Simulation summary

Within DFT (r2SCAN), substitutional titanium on the scandium site (TiSc) (11-fold site) in Sc6RuP2 (#157) (1 in every 18 substituted) is found to have a lattice constant a of 7.191 angstrom, a unit-cell edge length c of 3.840 angstrom, an average distance from the impurity site to the 11 nearest atoms of 3.003 angstrom and a ΔV_atom/V_atom of -1.136 %.
Within DFT (r2SCAN), CaAgTeF (#129) is found to have a lattice constant a of 4.152 angstrom, a unit-cell edge length c of 9.678 angstrom, a crystal density of 5.862 g/cm^3, a mean nearest-neighbour distance of 2.654 angstrom and an Ag–neighbour distance averaged over the 8 closest atoms of 2.919 angstrom.
Se substituting for Te in ZrOTe (P4/nmm) (1 in 8) was studied in r²SCAN+D3(BJ), where its lattice constant a equals 3.627 angstrom, its unit-cell edge length c equals 8.920 angstrom, its average distance from the impurity site to the 12 nearest atoms equals 3.239 angstrom and its ΔV_atom/V_atom equals -1.347 %.
Within DFT (r2SCAN), Pt5PdGe2Si (#8) is found to have a lattice constant a of 6.560 angstrom, a b-axis lattice constant of 11.43 angstrom and a unit-cell edge length c of 3.614 angstrom.
NaScSn2O6 (#146) was studied in DFT (r2SCAN), where its lattice constant a equals 5.430 angstrom, its unit-cell edge length c equals 14.19 angstrom, its crystal density equals 5.517 g/cm^3, its mean nearest-neighbour distance equals 2.070 angstrom and its Sn–neighbour distance averaged over the 3 closest atoms equals 2.043 angstrom.
Substitutional tin on the germanium site (SnGe) in LaPd4Ge2 (#136) (1 in every 8 substituted) was studied in DFT (r2SCAN), where its lattice constant a equals 7.996 angstrom, its unit-cell edge length c equals 3.948 angstrom, its average distance from the impurity site to the 6 nearest atoms equals 2.674 angstrom and its ΔV_atom/V_atom equals 1.614 %.
Substitutional copper on the vanadium site (Cu_V) in scheelite LuVO4 (1 in every 4 substituted) was studied in DFT (r2SCAN), where its lattice constant a equals 4.986 angstrom, its unit-cell edge length c equals 10.95 angstrom, its average distance from the impurity site to the 4 nearest atoms equals 1.782 angstrom and its ΔV_atom/V_atom equals 0.231 %.
Sr5Ir3O12 (#189) was studied in DFT (r2SCAN), where its lattice constant a equals 9.844 angstrom and its unit-cell edge length c equals 3.269 angstrom.
Hf3WC4 (#12) was studied in DFT (r2SCAN), where its lattice constant a equals 5.587 angstrom, its b-axis lattice constant equals 3.226 angstrom, its unit-cell edge length c equals 10.69 angstrom, its crystal density equals 13.43 g/cm^3, its mean nearest-neighbour distance equals 2.267 angstrom and its Hf–neighbour distance averaged over the 6 closest atoms equals 2.302 angstrom.
O substituting for B (7-fold site) in α-B (R-3m) (1 in 48) was studied in DFT (r2SCAN), where its lattice constant a equals 4.926 angstrom, its unit-cell edge length c equals 12.60 angstrom, its average distance from the impurity site to the 7 nearest atoms equals 2.070 angstrom and its ΔV_atom/V_atom equals 1.529 %.
Ba2In7Al (#21) was studied in DFT (r2SCAN), where its lattice constant a equals 6.983 angstrom, its b-axis lattice constant equals 6.993 angstrom and its unit-cell edge length c equals 12.05 angstrom.
In substituting for Zn (next to 4 Al, 4 Ta and 4 Zn) in Ta2Zn3Al3 (Pmmm) (1 in 12) was studied in DFT (r2SCAN), where its lattice constant a equals 3.936 angstrom, its b-axis lattice constant equals 3.991 angstrom, its unit-cell edge length c equals 7.804 angstrom, its average distance from the impurity site to the 12 nearest atoms equals 2.853 angstrom and its ΔV_atom/V_atom equals 1.687 %.
Substitutional zinc on the gallium site (ZnGa) in K2LiGaF6 (#225) (1 in every 4 substituted) was studied in DFT (r2SCAN), where its lattice constant a equals 7.932 angstrom, its average distance from the impurity site to the 6 nearest atoms equals 1.940 angstrom and its ΔV_atom/V_atom equals 0.254 %.
Within DFT (r2SCAN), substitutional gallium on the zinc site (GaZn) in ZnTe (12.5% Ga doping) is found to have a lattice constant a of 6.165 angstrom, an average distance from the impurity site to the 4 nearest atoms of 2.756 angstrom and a ΔV_atom/V_atom of 2.552 %.
Within DFT (r2SCAN), CrPt6Ga (P4/mmm) is found to have a lattice constant a of 3.909 angstrom and a unit-cell edge length c of 7.794 angstrom.
Within DFT (r2SCAN), substitutional nickel on the copper site (NiCu) in ScTiCu4GaAl (#123) (1 in every 16 substituted) is found to have a lattice constant a of 4.262 angstrom, a unit-cell edge length c of 6.089 angstrom, an average distance from the impurity site to the 14 nearest atoms of 2.783 angstrom and a ΔV_atom/V_atom of -0.412 %.